Q: What does MACE-MPA-0 (machine-learned potential) give for tetragonal Ag4RhSc5 (P4/mmm, No. 123)?
A: The atomic volume is 19.6 Å^3/atom.

Task: estimate the DFT-r2SCAN result for a neutral N vacancy defect (next to 2 Hf and 4 Zr) in trigonal Zr3HfN2 (P-3m1, No. 164) (36-atom cell).
Answer: density of electronic states g(E) within roughly 0.4 eV on either side of the Fermi level 0.663 states/eV per atom

Q: What does HISS give for a (11-20)-oriented rhombohedral Tl2YNaCl6 surface (R-3, No. 148) (11.3 Å film)?
A: The IP is 7.94 eV.

Task: estimate the DFT-HSE06 result for the (100) surface of TiVGe (P4/nmm) (10.6 Å film) (remark: doubtful: it includes the strain energy of another functional's geometry).
Answer: surface energy 2.68 J m⁻²

Task: estimate the DFT-PBEsol result for Pt5Ag3 (Cmmm).
Answer: density of electronic states g(E) within roughly 0.4 eV on either side of the Fermi level 0.855 states/eV per atom

Task: estimate the DFT-PBEsol result for the (101) surface of Ir2PdGa3 (P4/mmm) (5.6 Å film).
Answer: surface energy 1.89 J m⁻²

Task: estimate the rVV10 result for a two-dimensional crystal of monoclinic TaInOBr4 (C2, No. 5) (4 layers).
Answer: effective mass of electrons 0.47 m₀

Task: estimate the MACE-MPA-0 (machine-learned potential) result for orthorhombic HfCaSr5O8 (Immm, No. 71).
Answer: vt (polycrystal) 3.306 km/s and elastic-constant Debye temperature TD 422.2 K

Q: What does DFT-r2SCAN give for a Co dopant on a Ni site in hexagonal Zn3Ni2Sr (P6/mmm, No. 191) (1 in 12)?
A: The cell length a is 5.417 Å, the cell parameter along the c axis is 3.860 Å, the average distance from the dopant site to its 6 nearest neighbors is 2.473 Å and the relative change in volume per atom is -0.139 %.

Q: What does DFT-HSE06 give for neutral N at an interstitial site in tetragonal InAgMg14 (P4/mmm, No. 123) (32-atom cell)?
A: The density of electronic states g(E) within roughly 0.4 eV on either side of the Fermi level is 0.352 states/eV per atom.

Q: What does SOGGA give for Co3NiSiGe (Pmn21)?
A: The density of electronic states g(E) within roughly 0.4 eV on either side of the Fermi level is 0.881 states/eV per atom, the spin polarisation in the vicinity of the Fermi level is -23.29 % and the largest local spin magnetic moment μ_spin is 0.589 μ_B.

Task: estimate the DFT-r2SCAN result for a neutral Al-on-Mg antisite defect (14-fold site) in tetragonal AlLa5Mg4 (P4/mmm, No. 123) (40-atom cell, from the pure elements).
Answer: E_form -0.55 eV

Task: estimate the r²SCAN+D3(BJ)-ATM result for a vanadium dopant on a Si site (site 5 of 5) in 15R-silicon carbide (1 in 35) (remark: doubtful: the cell isn't fully relaxed).
Answer: net spin magnetization integrated over the cell 1 μ_B and largest local spin magnetic moment μ_spin 0.828 μ_B

Task: estimate the DFT-r2SCAN result for tetragonal Co2SrPAs (I4mm, No. 107) (remark: doubtful: it includes the strain energy of another functional's geometry).
Answer: ΔHf -0.74 eV atom⁻¹

Task: estimate the BEEF-vdW result for a (001)-oriented monoclinic PtRuTa2 surface (C2/m, No. 12) (14.5 Å film).
Answer: density of electronic states g(E) within roughly 0.2 eV on either side of the Fermi level 0.857 states/eV per atom

Q: What does DFT-PBEsol give for a Zr dopant on a Hf site (9-fold site) in monoclinic Ga3CuHf3 (C2/m, No. 12) (1 in 18)?
A: The substitutional energy is -0.23 eV.

Q: What does MACE-MPA-0 (machine-learned potential) give for neutral interstitial As in triclinic Ga2PAs (P1, No. 1) (32-atom cell, from the pure elements)?
A: The E_form is 3.04 eV.

Q: What does DFT-HSE06 give for Pb substituting for Sc (site 2 of 2) in Sc4In2AlN7 (C2/m) (1 in 8)?
A: The theoretical largest eigenvalue gap in the neighborhood of the Fermi level is 1.247 eV and the theoretical occupied-unoccupied gap is 0.000 eV.

Q: What does DFT (LDA) give for a neutral Al vacancy defect (next to 4 As) in hexagonal Al3As2Sb (P6_3mc, No. 186) (48-atom cell) (remark: doubtful: the moment doesn't fit the electron count, so bands are partly filled on this k-mesh)?
A: The net spin magnetization integrated over the cell is 0.776 μ_B and the largest local spin magnetic moment μ_spin is 0.357 μ_B.

Task: estimate the DFT-HSE06 result for La2Al2SiGeO10 (C2).
Answer: ρ 5.258 g cm⁻³, mean NN distance 1.797 Å, cell length a 6.646 Å, b-axis lattice constant 8.832 Å, cell parameter along the c axis 6.826 Å and conventional-cell β 110.9 deg

Task: estimate the optB86b-vdW result for tetragonal InLa3Mg2 (P4/mmm, No. 123).
Answer: density of electronic states g(E) within roughly 0.2 eV on either side of the Fermi level 1.227 states/eV per atom

Q: What does HSEsol give for a (010) film of GaAl2N3 (about 14 Å thick ({110} on the underlying cubic axes), with In for the outermost Al)?
A: The electron affinity is 3.41 eV.

Q: What does rev-vdW-DF2 give for a (001)-oriented monoclinic In3Au6Sb2 surface (P2_1/c, No. 14) (4.9 Å film) (remark: doubtful: it includes the strain energy of another functional's geometry)?
A: The surface energy is 0.59 J m⁻².

Q: What does HISS give for neutral interstitial Ca in tetragonal Ir3Ti2Ca (P4/mmm, No. 123) (54-atom cell) (remark: doubtful)?
A: The density of electronic states g(E) within roughly 0.4 eV on either side of the Fermi level is 0.292 states/eV per atom.